DFT results

Q: What does r2SCAN meta-GGA give for NiPt3Cu2 [P4/mmm]?
A: The states at the Fermi level is 0.68 per eV per atom.

Q: What does r2SCAN meta-GGA give for Ta4W2Al3C3 [C2/c]?
A: The states at the Fermi level is 0.30 per eV per atom.

Q: What does r2SCAN meta-GGA give for ScRh4CuAl2 [P4/mmm]?
A: The states at the Fermi level is 0.37 per eV per atom.

Q: What does r2SCAN meta-GGA give for Ca3Pd6Ga2 [Im-3m]?
A: The states at the Fermi level is 0.39 per eV per atom.

Q: What does r2SCAN+rVV10 give for ordered La3GeSe0.5S1.5 [C2/m]?
A: The states at the Fermi level is 0.34 per eV per atom.

Task: estimate the r2SCAN meta-GGA result for LaAg3Al2 [Cmcm].
Answer: states at the Fermi level 0.43 per eV per atom

Task: estimate the r2SCAN+rVV10 result for Y5ZrBi6 [C2/m].
Answer: states at the Fermi level 0.26 per eV per atom

Task: estimate the r2SCAN meta-GGA result for RuIrGa2 [Fm-3m].
Answer: states at the Fermi level 0.24 per eV per atom

Q: What does r2SCAN meta-GGA give for AgCu2SbSe4 [I-42m]?
A: The states at the Fermi level is 0.049 per eV per atom.

Task: estimate the r2SCAN meta-GGA result for HfFeB3 [Cmcm].
Answer: states at the Fermi level 0.21 per eV per atom

Task: estimate the r2SCAN meta-GGA result for SrPd2Zn9 [I41/amd].
Answer: states at the Fermi level 0.49 per eV per atom

Q: What does r2SCAN meta-GGA give for ScW5Mo6 [Immm]?
A: The states at the Fermi level is 0.53 per eV per atom.

Task: estimate the r2SCAN meta-GGA result for DyPdTl [P-62m].
Answer: states at the Fermi level 0.76 per eV per atom

Q: What does r2SCAN meta-GGA give for YbMnSb2 [P4/nmm]?
A: The states at the Fermi level is 0.42 per eV per atom.

Q: What does r2SCAN meta-GGA give for ScMn2SiC [Cmcm]?
A: The states at the Fermi level is 0.41 per eV per atom.

Q: What does r2SCAN meta-GGA give for TiTa5C3 [C2/m]?
A: The states at the Fermi level is 0.42 per eV per atom.